First-principles data

r2SCAN+rVV10 predicts that an F atom (bonded to Cl; one of 2 alike) of intact adsorbed ClF3 on am-Al2O3 with a surface OH concentration of 7.2 per nm² (coverage 0.90 per nm²) (remark: one small patch, and a learned potential made the glass; the surface is metastable, as it has a lower form; at best metastable, as a reacted form is lower) has a bond length F-Cl of 1.71 Å and a height above the adsorbate-free surface's top heavy atom of 1.4 Å.